First-principles data

r²SCAN+rVV10 predicts that orthorhombic barium bismuth manganese sulfide Ba2BiMnS5 [Cmc2_1] has a convex hull distance ΔE_hull of 43 meV per atom, a cohesive energy (E_coh) of 4.35 eV/atom, a mass per unit volume of 4.88 g cm⁻³ and a formation energy with SOC of -1.446 eV/atom.
r²SCAN+rVV10 gives monoclinic C5H3BrOS [P2_1/c] a convex hull distance ΔE_hull of 317 meV per atom, a cohesive energy (E_coh) of 4.87 eV/atom and a mass per unit volume of 2.18 g cm⁻³.